Simulation summary

SOGGA11 gives a Cu_Ge center (site 2 of 3) in orthorhombic ZnPd3La2Ge4 (space group C222, no. 21) (1 out of 12) (remark: doubtful: it includes the strain energy of another functional's geometry) a substitution energy of 0.86 eV.
SCAN0 predicts that rhombohedral Al3RaBa2Si3H3 (space group R3, no. 146) has a calculated band gap of 1.99 eV.